Simulation summary

Compound  Symmetry  System  Method  Result
CsTaO3  C2/m, monoclinic  -  HSE06 hybrid DFT  net magnetization 0.00 μB per atom
La2AgSn3  P3m1  -  r2SCAN meta-GGA  average volume per atom 28.8 Å³ per atom
Co2AlRh3S8 (10-10) surface  R-3m, rhombohedral  -  r2SCAN+rVV10  surface energy 1.40 J m-2
ZrTc2  P63/mmc  spin-orbit: if heavy  linear response in r2SCAN  electron-phonon mass enhancement parameter λ 1.19
CsTi2SbO6  P-3, trigonal  -  r2SCAN meta-GGA  calculated band gap 3.17 eV
MoTeSe  Pnnm, orthorhombic  -  r2SCAN+rVV10  calculated Eg (direct) 1.07 eV
Ba3IrO6  C2/m, monoclinic  -  r2SCAN meta-GGA  mass per unit volume 6.91 g cm⁻³; E_compound − E_competing phases -8 meV per atom; E_coh per atom 5.25 eV/atom
Ta2CS2  P-3m1, trigonal  -  vdW-DF-cx  formation energy per atom -0.96 eV/atom
BeGaNS  R3m  -  HSE06 hybrid DFT  electron complexity factor (HSE06) 1.1; effective mass m* of electrons along the axis of smallest mass from the HSE06 hybrid functional 0.27 m₀; HSE06 electron effective mass along the heaviest direction 1.84 m₀; min[E_CB2(k) − E_CB1(k)] for k near the CBM (HSE06) 1.29 eV; assured electron complexity factor (HSE06) 1.1; assured DOS mass md* for electrons from HSE06 0.40 m₀
Lu3BiMo2O12  P21/c, monoclinic  -  r2SCAN+U  calculated band gap 2.38 eV
Ca2TiNbO6  P21/c  -  r2SCAN meta-GGA  G 98 GPa; Young's modulus E 250 GPa
Cs6Ta5ReOCl4F30  P1  -  r2SCAN+rVV10  average volume per atom 19.3 Å³ per atom
SrMo6S8  R-3, rhombohedral  -  r2SCAN meta-GGA  calculated band gap 0.00 eV
zinc-blende GeC  -  -  HISS  calculated Eg (HISS) 2.84 eV; offset of the lowest direct gap above the band gap calculated with HISS 2.41 eV
Ba8Y6OF32  R3  temperature: 300  Boltzmann equation in PET-MAD, on a structure that the potential relaxed and DFT didn't  relative coherence contribution to the lattice thermal conductivity at 300 K (BTE, machine-learned potential) 42.01 %; 4-phonon scattering normalised by total scattering for heat-transporting modes at 300 K (phonon Boltzmann equation, MLFF) 6.2 %; thermal-conductivity-weighted median phonon mean free path at 300 K from the BTE with a machine-learning interatomic potential 19.0 nm; a-axis lattice thermal conductivity at 300 K (BTE, machine-learned potential) 1.18 W/(m K); κ_lat along the b axis at 300 K from the phonon Boltzmann equation with a machine-learned potential 1.18 W/(m K); c-axis phonon thermal conductivity κph at T = 300 K (Boltzmann transport equation, MLFF) 1.32 W/(m K)
Sc2WO6  P2/c, monoclinic  -  r2SCANh  calculated band gap 3.80 eV